- CrNb2CN2 in Immm, No. 71: HSE06 density of electronic states g(E) within roughly 0.4 eV on either side of the Fermi level 0.293 states/eV per atom, largest single-site spin moment (m_max) 2.544 μ_B
- Hf2SnPtSe8 in P3m1, No. 156, in the unit cell of Hf2SnPtS8: r²SCAN+rVV10 density of electronic states g(E) within roughly 0.4 eV on either side of the Fermi level 0.115 states/eV per atom
- MgTiRuIr in Imm2: r²SCAN density of electronic states g(E) within roughly 0.4 eV on either side of the Fermi level 0.632 states/eV per atom
- Ta3NbGa2B2 in Cm, No. 8: GGA-PBEsol density of electronic states g(E) within roughly 0.4 eV on either side of the Fermi level 0.332 states/eV per atom, VRH shear modulus G 112.0 GPa, Young's modulus E in the Hill approximation 278.3 GPa, ω_max(Γ) of the simulation cell 730.0 cm-1, E_mix (ref. Ta2GaB and Nb2GaB, both R3m) 1.434 meV/atom, polycrystalline Poisson's ratio ν (Hill average) 0.242
- Co4Ni2AlIn5 in I4/mmm: r²SCAN density of electronic states g(E) within roughly 0.4 eV on either side of the Fermi level 0.588 states/eV per atom
- PdAu2Cu9 in P-3m1, No. 164: r²SCAN density of electronic states g(E) within roughly 0.4 eV on either side of the Fermi level 0.262 states/eV per atom
- Gd2Co5IrPt4 in Immm, No. 71: HSE06 (remark: doubtful: the cell isn't fully relaxed) density of electronic states g(E) within roughly 0.4 eV on either side of the Fermi level 0.369 states/eV per atom, degree of spin polarisation around EF -19.97 %, largest single-site spin moment (m_max) 6.963 μ_B, E_mix (ref. GdIr3Pt2 and GdCo3Pt2, both P6/mmm) -21.74 meV/atom
- FeCoSn4 in I422: BLYP density of electronic states g(E) within roughly 0.4 eV on either side of the Fermi level 0.764 states/eV per atom, degree of spin polarisation around EF -35.39 %, largest single-site spin moment (m_max) 1.834 μ_B